First-principles data

Crystal  System  Theory  Remark  Result
a free-standing (001) film of 6 cation layers cut from monoclinic (P21/c) Hf0.5Zr0.5O2  Hf and Zr in alternate planes, 2×1 cell, bare, doped with 2 Nd for Hf and 1 O vacancy per 53 Å² cell, dopants in the second cation layer at the face with the lower vacuum level before doping  one-shot HSE06 on r²SCAN+rVV10 orbitals and geometries  the same calculation in r2SCAN+rVV10 missed its lab check; the doped film is only metastable; includes a move of the O vacancy to the surface  segregation energy from the film center, negative if favorable 0.073 eV per Nd
amorphous In-Zn oxide (In:Zn = 1:5)  Zn atom (bonded to 5 O at 1.95 to 2.49 Å), defect-free, quenched sample 6  HSE06 on r²SCAN geometries  such values missed their lab check; a learned potential made the glass; the sign means little, as η is near 1  C_Q (e²qQ/h) of ⁶⁷Zn 17.1 MHz